Computed values

r2SCAN+rVV10//rev-vdW-DF2 gives the reaction Ti(N(CH3)2)3(Cp)* + H* → Ti(N(CH3)2)2(Cp)* + HN(CH3)2* on Al-terminated γ-TiAl(110) (remark: the same calculation in rev-vdW-DF2 missed its lab check; only an estimate, as no saddle converged; the slab's lower magnetic state isn't used) an activation barrier with respect to the separately adsorbed reactants of 1.35 eV.